Formula  Symmetry  System  Theory  Remark  Initial-state Si 2p BE shift vs. the perfect crystal (avg. of 4 atoms, 3.6 Å from defect center) [eV]  Initial-state Si 2p core-level shift ΔEB with respect to the perfect crystal for the atom at 4.3 Å from the defect centre [eV]  Initial-state Si 2p core-level shift ΔEB with respect to the perfect crystal for the atom at 4.4 Å from the defect centre [eV]  Initial-state Si 2p core-level shift ΔEB with respect to the perfect crystal for the atom at 4.8 Å from the defect centre [eV]  Initial-state Si 2p core-level shift ΔEB with respect to the perfect crystal for the atom at 5.1 Å from the defect centre [eV]
diamond cubic Si  Fd-3m  interstitial F next to interstitial O, charge -1  r²SCAN  such values missed their lab check; one k-point can split like atoms by about 0.3 eV; the frozen core may make Si's shifts 10 to 20% too large  -0.30  -0.28  -0.26  -0.34  -0.44